crystal	space group	method	remark	ΔHf [eV/atom]
Mn6AlIn	Pm-3	DFT (PBEsol)	doubtful: it includes the strain energy of another functional's geometry	0.18